{"formula": "gas-phase ligand substitution of TaI5 with SiH3N(CH3)2, giving Ta(N(CH3)2)I4 and releasing SiH3I", "xc": "ωB97M-V//ωB97X-D3(BJ)", "remark": "not checked against measurements", "reaction enthalpy at 298 K [kJ/mol]": -48.9, "Gibbs energy of reaction at 100 °C and 1 bar [kJ/mol]": -49.6, "Gibbs energy of reaction at 200 °C and 1 bar [kJ/mol]": -49.9, "Gibbs energy of reaction at 300 °C and 1 bar [kJ/mol]": -50.1, "Gibbs energy of reaction at 400 °C and 1 bar [kJ/mol]": -50.4}
{"formula": "Ag", "case": "Co_Ag center", "xc": "PBEsol", "remark": "this method missed its lab check", "relaxation volume [Å³]": -5.4, "slope of the formation energy with tensile biaxial strain in the (111) plane [meV/%]": 45, "slope of the formation energy with tensile strain under uniaxial stress along [100] [meV/%]": 6}
{"formula": "TaF5···HN(CH3)2 reactant complex on the gas-phase protonolysis pathway to Ta(N(CH3)2)F4 + HF", "case": "spin multiplicity 1", "xc": "PW6B95-D3(BJ)//ωB97X-D3(BJ)", "remark": "not checked against measurements", "enthalpy at 298 K relative to the separated reactants [kJ/mol]": -143.3}
{"formula": "vitreous CaMgSi2O6", "case": "reaction Si-O + H2O → Si-OH + H-O of one molecule with one Si-O bond, local environment of one typical 1.62 Å bond: 4 O around the attacked Si, 1 Si and 2 Ca around the leaving O, whose remaining bonds make 94° and 108° with that bond", "xc": "transition-state theory on r2SCAN+rVV10", "remark": "not checked against measurements; a learned potential made the glass; other bonds change too; may be several orders of magnitude too high; the search is unsure in glasses with a metal; the highest of 2 saddles; includes the molecule's move from another atom, where it may react more easily; a higher saddle may lie on the way; no tunnelling or back reaction", "log10 of the rate constant in s⁻¹ (once the molecule is beside the bond, 25 °C)": -4.0}